Formula, Symmetry, Case, Theory, Result
AgCdInSe3, "Cc, no. 9", (110)-oriented surface, r2SCAN+rVV10, γ_surf 0.48 J/m^2
Pt3Bi4S2, "P31m, no. 157", -, r2SCAN+rVV10, V/N 23.7 Å^3/atom